Calculated properties

Crystal  Space group  Case  Functional  Remark  Result
InGaSb2  Cm  neutral Sb-on-In antisite, 36-atom cell  r2SCAN meta-GGA  -  electronic DOS in a window of about ±0.4 eV centered on the Fermi energy 0.371 states/eV per atom
mercury selenide  -  film with its surfaces parallel to the (110) planes, roughly 9 Å in thickness, outermost Se sites occupied by S  WC  -  VBM depth below vacuum 5.52 eV
bismuth telluride  -  2D slab  PBE+D3(BJ)  -  VBM depth below vacuum 5.36 eV
rhombohedral GeSb2S4  R3m, rhombohedral  gallium on the germanium site (GaGe), sublattice concentration 1/4  r2SCAN+rVV10  doubtful: it includes the strain energy of another functional's geometry  substitution energy E_sub -0.41 eV